DFT results

1. a vacancy of O at the 180° domain wall on (110) in tetragonal PbTiO3, with a and b clamped to SrTiO3, charge +2, defect at (0.5, 0.5, 0) of the non-polar parent's cell, one defect per 91 Å² of wall: PBEsol on r2SCAN+rVV10 geometries (remark: not checked against measurements; uncorrected for its images' field, which can attract the wall) binding energy to the wall (positive if they attract) 0.246 eV, size of its energy difference between the two domains 0.001 eV
2. a vacancy of Al at the 180° domain wall on (21-30) in wurtzite AlN, an IDB* with a kink every 2½ cells, whose step moves those kinks, charge -3, one defect per 123 Å² of wall: PBEsol on r2SCAN+rVV10 geometries (remark: not checked against measurements; the wall is held partway through a step, so it depends on the defects' spacing; uncorrected for its images' field, which can attract the wall) binding energy to the wall (positive if they attract) 0.750 eV